Sc2Ge (space group P4/nmm, #129), Sn-for-Ge substitution (SnGe), on 1 of 8 sublattice sites; DFT-HSE06; substitution energy E_sub 0.48 eV